When L12 PdAu3 is calculated with r2SCAN+rVV10, the cell volume per atom is 16.7 A^3/atom.
When a 2D sheet of GeS (in-plane uniaxial ε = +2.4%, ⊥ shortest lattice translation, other dimensions kept constant) is calculated with DFT (PBE), the E_vac − E_CBM is 3.27 eV.
We ran LAK on α-quartz SiO2 (P3221) (+0.5% biaxial strain in the (0001) plane) (remark: doubtful) and found that its orientationally averaged effective hole mass (harmonic average) is 3.237 m0.
When WMoN2 (Imm2, #44) (+0.8% equibiaxial strain in (010)) is calculated with AM05, the calculated bandgap energy is 0.00 eV.